First-principles data

We ran RPBE//r²SCAN+rVV10 on the reaction O-H* + SiMe3(NC4H8) → O-SiMe3* + pyrrolidine (first ligand exchange) on OH-terminated α-cristobalite SiO2(101), 4.9 single SiOH/nm² (surface cell area 1.63 nm²) (remark: r2SCAN+rVV10 missed its lab check on barriers; a higher saddle may lie on the way; a lower path may exist) and found that its activation barrier (from the adsorbed state) is 0.64 eV and its transition-state energy (relative to the separated reactants) is 0.72 eV.
We ran HSE06-D3(BJ)//r²SCAN+rVV10 on the reaction O-H* + HfCl4 → O-HfCl3* + HCl (first ligand exchange) on Si(100)-(2×1), with one OH and one H on each dimer, and every OH on the same side of the row (1.18 nm² cell) (remark: r2SCAN+rVV10 missed its lab check on barriers) and found that its activation barrier (from the adsorbed state) is 0.78 eV, its transition-state energy (relative to the separated reactants) is -0.58 eV, its reverse barrier (from the adsorbed products) is 0.28 eV and its overall barrier (largest rise from any state to a later one, desorption included) is 0.78 eV.
We ran optB88-vdW//r²SCAN+rVV10 on the reaction Ru(C6H6)(chd) → Ru(C6H6)* + chd (Ru(C6H6)(chd) = (benzene)(1,3-cyclohexadiene)ruthenium) on a-Si3N4 with 4.3 NH2/nm² and 4.3 NH/nm² (1.16 nm² surface unit cell) (remark: r2SCAN+rVV10 missed its lab check on barriers; a lower path may exist; from a constrained structure, not a true saddle; its edge-sharing tetrahedra may be unusually reactive; one patch of a glass that a learned potential made; the slab has a lower form) and found that its activation barrier (from the adsorbed state) is 2.49 eV and its transition-state energy (relative to the separated reactants) is 1.45 eV.